Simulation summary

Task: estimate the r2SCAN result for GaPdHf4 (P4/mcc).
Answer: nearest-neighbour spacing d(Ga–Ga) 2.66 Å, nearest-neighbour spacing d(Pd–Pd) 2.66 Å and shortest Hf–Pd bond length 2.84 Å

Q: What does r2SCAN give for In3Au8La3 (Immm)?
A: The nearest-neighbour spacing d(Au–Au) is 2.72 Å, the shortest Au–In bond length is 2.75 Å and the shortest La–Au bond length is 3.24 Å.

Q: What does r2SCAN give for ZnCu4Ca2Si3 (P-4m2)?
A: The shortest Cu–Si bond length is 2.34 Å, the shortest Cu–Zn bond length is 2.42 Å and the shortest Ca–Si bond length is 3.09 Å.

Task: estimate the r2SCAN+rVV10 result for C24H32Cl4N8O2Pt (P-1).
Answer: shortest N–H bond length 1.02 Å, shortest H–C bond length 1.08 Å, shortest N–C bond length 1.28 Å, shortest C–O bond length 1.34 Å, nearest-neighbour spacing d(C–C) 1.39 Å and shortest N–Pt bond length 2.02 Å

Q: What does r2SCAN give for Fe3Mn (Pmm2)?
A: The nearest-neighbour spacing d(Fe–Fe) is 2.49 Å and the nearest-neighbour spacing d(Mn–Mn) is 2.49 Å.

Q: What does r2SCAN+rVV10 give for BiSr4NTe (I4mm)?
A: The shortest Sr–N bond length is 2.49 Å, the shortest Sr–Te bond length is 3.37 Å and the shortest Sr–Bi bond length is 3.41 Å.

Task: estimate the r2SCAN result for Al6Au12Ba (R-3m).
Answer: shortest Au–Al bond length 2.61 Å and shortest Ba–Au bond length 3.30 Å

Q: What does r2SCAN+rVV10 give for Y8Ge3SbTe4 (R-3m)?
A: The shortest Y–Ge bond length is 2.89 Å, the shortest Y–Sb bond length is 3.00 Å and the shortest Y–Te bond length is 3.08 Å.

Task: estimate the r2SCAN result for Ag2ScLa2 (P4/mbm).
Answer: nearest-neighbour spacing d(Ag–Ag) 2.91 Å, shortest La–Ag bond length 3.08 Å and shortest Sc–Ag bond length 3.31 Å

Task: estimate the r2SCAN result for Zn2Au2Ca (P4/nmm).
Answer: shortest Au–Zn bond length 2.50 Å and shortest Ca–Zn bond length 3.28 Å

Q: What does r2SCAN+U give for FeBaF5 (C2/c)?
A: The shortest Fe–F bond length is 1.91 Å and the shortest Ba–F bond length is 2.69 Å.

Q: What does r2SCAN+U give for CuFe2V3O12 (P-1)?
A: The shortest V–O bond length is 1.58 Å, the shortest Cu–O bond length is 1.79 Å and the shortest Fe–O bond length is 1.88 Å.

Task: estimate the r2SCAN result for Ga2PtIrFe2Ti2 (P-4m2).
Answer: shortest Ti–Fe bond length 2.59 Å, shortest Ti–Ir bond length 2.59 Å, shortest Fe–Ga bond length 2.61 Å and shortest Pt–Ga bond length 2.62 Å

Q: What does r2SCAN give for L10 NiCo (P4/mmm)?
A: The nearest-neighbour spacing d(Co–Co) is 2.43 Å and the nearest-neighbour spacing d(Ni–Ni) is 2.43 Å.

Task: estimate the r2SCAN result for Ta2ScMgN4 (P2/m).
Answer: shortest Ta–N bond length 2.17 Å, shortest Mg–N bond length 2.19 Å and shortest Sc–N bond length 2.22 Å

Task: estimate the r2SCAN+rVV10 result for caesium uranyl chloride (C2/m).
Answer: shortest U–O bond length 1.78 Å, shortest U–Cl bond length 2.67 Å and shortest Cs–O bond length 3.19 Å

Task: estimate the r2SCAN result for GaZnIrCa (C2/m).
Answer: shortest Ir–Ga bond length 2.49 Å, shortest Ir–Zn bond length 2.56 Å and shortest Ca–Ga bond length 3.01 Å

Task: estimate the r2SCAN+rVV10 result for Ba4AsSe3 (Pm-3m).
Answer: shortest Ba–As bond length 3.31 Å and shortest Ba–Se bond length 3.31 Å

Q: What does r2SCAN give for Sc4As2PSe (P2/m)?
A: The shortest Sc–As bond length is 2.68 Å, the shortest Sc–P bond length is 2.68 Å and the shortest Sc–Se bond length is 2.75 Å.

Task: estimate the r2SCAN+rVV10 result for C17H17N3O3 (P-1).
Answer: shortest H–N bond length 1.03 Å, shortest C–H bond length 1.08 Å, shortest C–O bond length 1.23 Å, shortest C–N bond length 1.28 Å and nearest-neighbour spacing d(C–C) 1.38 Å

Q: What does r2SCAN give for ScPtCa2O6 (P2_1/c)?
A: The shortest Pt–O bond length is 1.98 Å, the shortest Sc–O bond length is 2.07 Å and the shortest Ca–O bond length is 2.33 Å.

Task: estimate the r2SCAN result for Pt3Rh3Ni2 (Pmmm).
Answer: shortest Ni–Rh bond length 2.66 Å and shortest Rh–Pt bond length 2.67 Å

Q: What does r2SCAN+rVV10 give for Cs3TeO4Cl (P-43m)?
A: The shortest Te–O bond length is 1.83 Å and the shortest Cs–Cl bond length is 3.21 Å.

Q: What does r2SCAN give for MoHf4S (C2/m)?
A: The shortest Hf–S bond length is 2.47 Å and the shortest Hf–Mo bond length is 2.75 Å.